At the HSE06-D3(BJ)//r2SCAN+rVV10 level, the reaction B-N-H* + AlCl3 → B-N-AlCl2* + HCl (next cycle's ligand exchange; following N-H* + BCl3 → N-BCl2* + HCl and then N-BCl2* + NH3 → N-BCl(NH2)* + HCl and then N-BCl(NH2)* + NH3 → N-B(NH2)2* + HCl; the grafted B is bonded to one NH of the surface) on β-phase Si3N4(0001) at coverages of 6.0 NH2 nm⁻² and 6.0 NH nm⁻² (slab area 1.50 nm² per cell) shows a vacuum-aligned lowest empty level of the slab after reaction and purge of any gaseous product of -1.37 eV.

According to DFT-r2SCAN, S-doped GaP (F-43m, 6.25% of P sites substituted, 1.5×10²¹ cm⁻³) (periodic charge-neutral doping, pristine r2SCAN lattice constants, SOC not included) (remark: not checked against measurements) has a dopant scattering strength for electrons 0.03 eV from the band edge at scattering vector 1.15 Å⁻¹, as rms matrix element times cell volume of 72 eV Å³.